We ran r2SCAN+rVV10 on an unsupported 5-cation-layer Hf0.5Zr0.5O2 (111) slab cleaved from the centrosymmetric orthorhombic Pbcn phase (4.9 × 5.7 × 5.2 Å indexing cell, Hf,Zr alternating planes, laterally relaxed, areas of the bulk-cut cell, bare) (remark: not checked against measurements; the film left that phase as it relaxed, and what it became depends on the search) and found that its average nearest-neighbour bond length in cation plane 1 counted inwards from the surface (mean of upper and lower faces) is 2.137 Å, its average nearest-neighbour bond length in cation plane 2 counted inwards from the surface (mean of upper and lower faces) is 2.125 Å and its average nearest-neighbour bond length in cation plane 3 counted inwards from the surface (mean of upper and lower faces) is 2.124 Å.
We ran r2SCAN+rVV10 on a free-standing (-111) film of 5 cation layers cut from monoclinic (P21/c) HfO2 (with 1 HF taken up on each face per 44 Å² cell) (remark: not checked against measurements) and found that its average nearest-neighbour bond length in cation plane 1 counted inwards from the surface (mean of upper and lower faces) is 2.119 Å, its average nearest-neighbour bond length in cation plane 2 counted inwards from the surface (mean of upper and lower faces) is 2.127 Å and its average nearest-neighbour bond length in cation plane 3 counted inwards from the surface (mean of upper and lower faces) is 2.125 Å.
We ran r2SCAN+rVV10 on an unsupported (0001)-oriented slab of 4 cation layers from the P-3m1 hexagonal polymorph of La2O3 (indexed on a 3.9 × 3.9 × 6.1 Å cell, 2×2 supercell, 1 O per face each replaced by 2 F, per 53 Å² cell) (remark: not checked against measurements; it may have no barrier to the lower form; only metastable) and found that its average nearest-neighbour bond length in cation plane 1 starting from the higher-vacuum-level face is 2.438 Å, its average nearest-neighbour bond length in cation plane 2 starting from the higher-vacuum-level face is 2.432 Å, its average nearest-neighbour bond length in cation plane 3 starting from the higher-vacuum-level face is 2.430 Å and its average nearest-neighbour bond length in cation plane 4 starting from the higher-vacuum-level face is 2.415 Å.
When a free-standing (110) film of 4 cation layers cut from rutile (P42/mnm) GeO2 (2×1 cell, with 1 × (3 O replaced by 2 N) on each face per 36 Å² cell) is calculated with r2SCAN+rVV10 (remark: not checked against measurements), the average nearest-neighbour bond length in cation plane 1 counted inwards from the surface (mean of upper and lower faces) is 1.883 Å and the average nearest-neighbour bond length in cation plane 2 counted inwards from the surface (mean of upper and lower faces) is 1.887 Å.